DFT results

## BaGa2H2 (P-3m1, #164)
PBEsol results
electronic density of states near the Fermi level (within about 0.2 eV): 0.057 states/eV per atom

## TaNb2Si6 (C222, #21)
r²SCAN+rVV10 results
electronic density of states near the Fermi level (within about 0.2 eV): 0.355 states/eV per atom

## MoPtS3Se (Pm, #6)
r²SCAN+rVV10 results
electronic density of states near the Fermi level (within about 0.2 eV): 0.193 states/eV per atom
largest single-site spin moment (m_max): 0.055 μB

## LiPbTiH6 (F-43m)
PBEsol results
electronic density of states near the Fermi level (within about 0.2 eV): 0.417 states/eV per atom
spin polarization near EF: 50.20 %
largest single-site spin moment (m_max): 0.289 μB

## Mn6IrNiN2 (Fm-3m, #225)
PW91 results
electronic density of states near the Fermi level (within about 0.2 eV): 0.912 states/eV per atom
spin polarization near EF: 42.02 %
largest single-site spin moment (m_max): 2.904 μB

## MnFe3Pd2Pt2 (P4mm, #99)
PBE results
electronic density of states near the Fermi level (within about 0.2 eV): 0.686 states/eV per atom
spin polarization near EF: -50.00 %
largest single-site spin moment (m_max): 3.707 μB

## NiRu (P4/mmm, #123)
WC results
electronic density of states near the Fermi level (within about 0.2 eV): 1.336 states/eV per atom
average electron speed at the Fermi level: 3.794 10⁵ m/s

## Fe3CoPtNi (P3m1, #156), -2.25% biaxial strain in the (0001) plane
PBE results
electronic density of states near the Fermi level (within about 0.2 eV): 0.901 states/eV per atom
spin polarization near EF: -21.59 %
largest single-site spin moment (m_max): 2.611 μB

## BaPtSb (P-6m2)
WC results
electronic density of states near the Fermi level (within about 0.2 eV): 0.677 states/eV per atom

## SnPtTe4 (P2/m, #10), +2.4% uniaxial strain along [010]
LDA (VWN) results
electronic density of states near the Fermi level (within about 0.2 eV): 0.379 states/eV per atom

## Fe4RhCo3 (P4/mmm, #123), at 9 GPa
PBE results
electronic density of states near the Fermi level (within about 0.2 eV): 0.756 states/eV per atom
spin polarization near EF: -60.44 %
largest single-site spin moment (m_max): 2.812 μB

## ordered W0.25Mo0.75N (P-6m2, #187)
LDA results
electronic density of states near the Fermi level (within about 0.2 eV): 0.350 states/eV per atom
Voigt–Reuss–Hill shear modulus: 240.0 GPa
Young's modulus (Voigt–Reuss–Hill average): 600.9 GPa
elastic stiffness c11: 678.3 GPa
elastic stiffness c12: 248.8 GPa
elastic stiffness c13: 238.9 GPa